compound; symmetry; method; reflectance at 450 nm [%]; reflectance at 550 nm [%]; reflectance at 633 nm [%]; reflectance at 650 nm [%]
Ni5AlAs2; Immm; r2SCAN; 44; 54; 63; 63
BaAg2Sn2; No. 129; r2SCAN; 43; 39; 54; 57
Sc2ZrGa6; P6/mmm; r2SCAN; 54; 51; 51; 51
LaIr2P2; No. 139; r2SCAN; 38; 46; 51; 52
La2YCu2; P4/mbm; r2SCAN; 50; 57; 62; 65
YPd3; No. 194; r2SCAN; 52; 48; 47; 46
SrAcPd2; No. 38; r2SCAN; 45; 44; 47; 48
AgAu5Al; P4/mmm; r2SCAN; 60; 81; 86; 87
La8MgAg2; No. 12; r2SCAN; 62; 69; 70; 69
Ca6AgGa2; No. 136; r2SCAN; 66; 66; 69; 69
Li3In2; No. 166; r2SCAN; 57; 53; 48; 48
Ta5Mo2; No. 12; r2SCAN; 51; 53; 54; 54